rhombohedral CrAl3O6 (#146), pressure: 1.5 GPa | HSE | net magnetization: 0.30 μB/atom